Computed values

crystal	symmetry	system	method	computed band-gap energy [eV]
Si₅Ge	No. 156	-	DFT-HSE06	1.07
intermetallic CoIrPt₈	No. 83	-	DFT-HSE06	0.00
Y3ScO	Pm-3m	-	DFT-PBEsol	0.00
Ba3Sr3S2Se4	Cm	-	DFT-PBEsol	1.92
strontium iridium rhodium selenide (SrIrRhSe₆)	No. 149	-	PBEsol+DMFT	0.00
Cd₄ZnSTe₄	No. 160	-	HISS	1.52
Si5CGe4	I-4m2	at 6 GPa	DFT-HSE06	0.00
strontium lead chloride (SrPbCl₄)	No. 166	(1,1) superlattice	DD-RSH-CAM	6.36
HfSeTe	No. 156	at 6 GPa	sX-LDA	0.00
mercury zinc telluride (Hg₃Zn₄Te₇)	No. 119	-	r2SCANh+SOC	0.84
intermetallic Mg₂Sc₂Ag₃Zn	No. 115	-	SG4	0.00
niobium platinum sulfide (NbPt₂S₆)	No. 12	-	DFT-PBEsol	0.00